Computed values

When a neutral Se vacancy (next to 4 Zn) in CdZn3S2Se2 [Pm] (32-atom cell, from the pure elements) is calculated with SevenNet-l3i5 (machine-learned potential), the formation energy is 3.5 eV.
We ran MACE-MPA-0 (machine-learned potential) on a neutral Ga-on-Y antisite (site 1 of 2) in YGaO3 [C2/c] (40-atom cell, from the pure elements) and found that its formation energy is 4.8 eV.
We ran r2SCAN+D3(BJ) on neutral In_Ga (site 2 of 4) in In4Ga4SeTe7 [#6] (32 atoms per supercell, pure elements as reference) and found that its formation energy is -0.1 eV.
When neutral v_Nb in ZrTi4NbN6 [#156] (48 atoms per supercell, pure elements as reference) is calculated with r2SCAN+D3(BJ)-ATM, the formation energy is 1.2 eV.
When neutral Ni_i in RuNi3Si8 [#69] (24 atoms per supercell, pure elements as reference) is calculated with revTPSS (remark: doubtful: it includes the strain energy of another functional's geometry), the formation energy is -0.4 eV.
We ran r2SCAN meta-GGA on neutral Pb_Se (site 2 of 3) in Na2PbGeSe4 [#8] (32 atoms per supercell, pure elements as reference) and found that its formation energy is 2.5 eV.
We ran rSCAN on neutral v_Ge (site 2 of 2) in Si3CGe2 [#156] (24 atoms per supercell, pure elements as reference) (remark: doubtful: it includes the strain energy of another functional's geometry) and found that its formation energy is 2.4 eV.
We ran DFT (PBEsol) on neutral O_i in HfNbMnCo [#216] (32 atoms per supercell, pure elements as reference) and found that its formation energy is -3.3 eV.
When neutral Sn_Cu in Pd2CuSn [#123] (32 atoms per supercell, pure elements as reference) is calculated with OFR2 (remark: doubtful: it includes the strain energy of another functional's geometry), the formation energy is 0.7 eV.
We ran r2SCAN meta-GGA on neutral v_Sr in Sr2PtH6 [#64] (36 atoms per supercell, pure elements as reference) (remark: doubtful) and found that its formation energy is 6.9 eV.
When a neutral Mn-on-Zn antisite (site 2 of 2) in MnAuZn2 [I-4m2] (32-atom cell, from the pure elements) is calculated with r2SCAN meta-GGA, the formation energy is 0.2 eV.
When neutral v_Co (site 1 of 2) in RhCo3Al4 [#123] (32 atoms per supercell, pure elements as reference) is calculated with r2SCAN meta-GGA (remark: doubtful: the cells may be in different spin or electronic states, so their differences needn't come from the stated change), the formation energy is 1.1 eV.